ordered Ge₀.₁₂₅Si₀.₈₇₅(110) slab (P4̄3m, cubic), outermost layer 4 Si, subsurface GeSi₃ and, on the other side, outermost layer GeSi₃, subsurface 4 Si by r2SCAN -> average surface energy 1.67 J/m², mean direction-averaged surface stress (tensile positive) 0.1 N/m
HP-Bi2O3 (P31c), (10-10) surface, ending in O over O and BiO by r2SCAN -> outward shift δz of outer O atoms with respect to mid-slab -0.34 Å
IrPTe (Pbca, orthorhombic), v_Te by DD-RSH-CAM -> (2+/1+) double donor level above the valence band 0.42 eV, (2+/1+) double donor level below the conduction band 0.91 eV, (1+/0) donor level above the valence band 0.68 eV, (1+/0) donor level below the conduction band 0.66 eV, (0/1−) acceptor level above the valence band 0.79 eV, (0/1−) acceptor level below the conduction band 0.55 eV
CdHoCsTe₃ (Cmcm, orthorhombic), v_Ho by r2SCAN+rVV10 with HSE06 band edges (remark: further charges may be stable; 4f levels left out) -> (1+/1−) transition level above the valence band 0.50 eV, (1+/1−) transition level below the conduction band 1.69 eV, (2−/3−) triple acceptor level above the valence band 1.13 eV, (2−/3−) triple acceptor level below the conduction band 1.07 eV
Cd₂Na₁₄O₉ (P3̄, trigonal), v_O, site 1a at 0 0 0, in the growth that favours it most by r2SCAN with HSE06 band edges (remark: further charges may be stable) -> formation energy ΔEf with the Fermi level at the center of the bandgap 0.78 eV
Ni₅EuAs₃(010) slab (Cmcm, orthorhombic), outermost layer a half layer of Ni, subsurface 2 Ni and 3 As by r2SCAN -> surface formation energy 1.28 J/m²
FeRhMnAl (I4mm, tetragonal), random solid solution by r2SCAN -> enthalpy of mixing 45.0 meV/atom, ΔH_mix/[x(1 − x)] 0.360 eV per shared site, total spin moment per atom 0.00 μB/atom, crystal density 7.56 g/cm^3, departure of the cell volume from Vegard's law (positive if larger) -0.6 %
FeNi₂O₄(100) slab (Fd3̄m, cubic), outermost layer a half layer of Fe, subsurface Ni₂O₄ by r2SCAN -> surface formation energy 1.38 J/m²
CdₓMg₁₋ₓSe (x = 0.257) (F4̄3m, cubic), random solid solution by HSE06 -> calculated band-gap energy (incl. SOC) 2.86 eV, calculated band-gap bowing 0.69 eV
Al₂CS (I4̄2d, tetragonal), F_S, in the growth that favours it most by r2SCAN with HSE06 band edges -> E_form at the VBM (q = +1) -0.30 eV, E_form at the VBM (q = 0) 2.18 eV, E_form at the VBM (q = -1) 5.16 eV
h-BN, (B_N + Be_B) complex by HSE06 (remark: shallow levels aren't counted) -> most negative stable charge state -2 e
CoEr₃Si₃(201̄) slab (C2/m, monoclinic), outermost layer Er, subsurface Er₂Si by r2SCAN (remark: 4f moments left out) -> site-projected magnetic moment of the outermost Co atoms 1.09 μ_B
Ba₂UO₁₀P₂(001) slab (P1̄, triclinic), outermost layer P, subsurface O by r2SCAN -> surface formation energy 0.72 J/m²
double perovskite TaYBa₂O₆(111) slab (Fm3̄m, cubic), outermost layer a half layer of Y, subsurface BaO₃, from the bulk band edges by r2SCAN -> ionisation energy 3.13 eV
BiSnSbO6 (P312), Bi vacancy by r2SCAN with HSE06 band edges -> number of unpaired electrons in the -2 charge state 1, number of unpaired electrons in the -3 charge state 0.00
CaB₂O₄(II), (100) facet, outermost layer CaO (out of CaO₃), subsurface B, 2 O (out of CaO₃), B₂O₂ and CaO₃, from the bulk band edges by HSE06 (remark: The electron affinity lies outside the usual range, so it may be wrong) -> EA -3.63 eV
LaLuₓSc₁₋ₓO₃ (x = 0.375) (Pnma, orthorhombic), random solid solution by r2SCAN -> enthalpy of mixing 7.3 meV/atom, ΔH_mix/[x(1 − x)] 0.156 eV per shared site, crystal density 6.74 g/cm^3, departure of the cell volume from Vegard's law (positive if larger) 0.1 %
YCu7O12 (Im-3), (211) surface, ending in O over O by r2SCAN -> average surface energy 1.43 J/m², mean direction-averaged surface stress (tensile positive) 0.7 N/m
Nb₅Ge(001) slab (Cmmm, orthorhombic), outermost layer a half layer of Nb₂Ge, subsurface 3 Nb by r2SCAN -> workfunction 3.82 eV
BiTlS₂ (R3̄m, rhombohedral), Sᵢ, in the growth that favours it most by r2SCAN+rVV10 with HSE06 band edges -> E_form at the VBM (q = +4) 1.66 eV, E_form at the VBM (q = +3) 1.83 eV, E_form at the VBM (q = +2) 1.55 eV, E_form at the VBM (q = +1) 1.35 eV, E_form at the VBM (q = 0) 1.02 eV, E_form at the VBM (q = -1) 2.20 eV
ZrSiO4 (I41/amd), F on O's site next to a vacancy of Si by r2SCAN (remark: F_O–v_Si can rearrange into a lower defect; the host may rearrange around v_Si(-1); v_Si can rearrange into a lower defect) -> binding energy Eb ((F_O–v_Si)× formed from F_O• + v_Si′, > 0 is attractive) 2.42 eV
K₂ZnSbS₄H (P1̄, triclinic), Cl_S, site 2i at 0.01 0.8 0.29, in equilibrium with the phases into which the crystal would decompose by r2SCAN with HSE06 band edges -> E_form at the VBM (q = +1) -0.17 eV, E_form at the VBM (q = 0) 1.76 eV, E_form at the VBM (q = -1) 4.09 eV
In₃ZnLa₄(110) slab (P4/mmm, tetragonal), outermost layer In3ZnLa4, subsurface In3ZnLa4 by r2SCAN -> surface formation energy 0.80 J/m²
GaPdLiF₆(0001) slab (P3̄1c, trigonal), outermost layer a half layer of Pd, subsurface 3 F by r2SCAN -> offset of occupied surface levels above the VB edge 0.65 eV, onset of empty surface states below the bulk CB edge 0.12 eV, scalar surface stress ½ Tr f (positive if tensile) -0.9 N/m
C, As migration by the interstitial mechanism, diamond-cubic, charge -1 by RPA+ on HSE06's orbitals (remark: The program warned of excitonic_instability at the lowest form or on the highest hop, so an electronic state may not be the lowest; At the highest saddle the closed shell isn't the lowest electronic state; If the spin changes on the way, to 2 unpaired electrons, the barrier in r2SCAN could be as low as 7.31 eV; If the spin changes on the way, to 2 unpaired electrons, the barrier in HSE06 could be as low as 7.57 eV; r2SCAN's value in the smaller cell, where this and the later corrections are taken, differs from the larger cell's by 0.47 eV; HSE06's own value at that k-point differs by 0.75 eV from that with the cell's usual sampling, so the defect's levels disperse or its state differs) -> Em (3D) 8.17 eV
Al₂HfGe(101) slab (I4/mmm, tetragonal), outermost layer Al, subsurface Hf by r2SCAN -> workfunction 4.45 eV
B2 AgY(110) slab, outermost layer AgY, subsurface AgY by r2SCAN -> workfunction 3.35 eV
GaSr₂ (I4/mmm, tetragonal) by r2SCAN+rVV10 -> calculated energy band gap 0.00 eV
KGeH (P2₁/m, monoclinic) by r2SCAN+rVV10 -> E_exfol 25.5 meV/Å², E_exf 89 meV/atom, monolayer ionization energy 2.28 eV, E_vac − E_CBM (monolayer) 1.55 eV
wurtzite ZnO (P6₃mc, hexagonal), (Cu_Zn + Si_Zn) complex by r2SCAN -> lowest calculated energy vs. the NN pair (charge +1, separation 4.56 Å) 0.42 eV
KHoP4O12 (C2/c), (110) surface, ending in O over Ho, from the bulk band edges by r2SCAN (remark: 4f levels left out) -> EA 1.08 eV
Sr₂BN₂F (Pnma, orthorhombic), La_Sr, site 4c at 0.03 0.25 0.16, in the growth that favours it most by r2SCAN with HSE06 band edges -> formation energy ΔEf with the Fermi level at the center of the bandgap -0.35 eV